Task: estimate the GGA-PBE result for a (010) slab of GeSiTaTi (Cm) (5.3 Å film).
Answer: workfunction 4.3 eV

Q: What does vdW-DF-cx give for a (001) slab of B1 scandium monophosphide (5.3 Å film) (remark: doubtful: it includes the strain energy of another functional's geometry)?
A: The surface energy γ is 1.1 J/m².